Computed values

* pristine Rh(111), surface Rh atom (bonded to 9 Rh, and to C of the adsorbate; 0.1 Å above the adsorbate-free surface's top heavy atom) beside the adsorbed product of the step RuCp2 → Ru(C5H5)* + C5H5*, surface coverage 1.01 nm⁻²: PBEsol ΔSCF on r²SCAN+rVV10 geometries (remark: its lab check passed, but had no case like this; the product may have lower forms) rhodium 3d5/2 electron binding energy below the Fermi level after calibration against a single experimental peak 307.00 eV, Rh 3d5/2 CLS relative to the substrate component -0.22 eV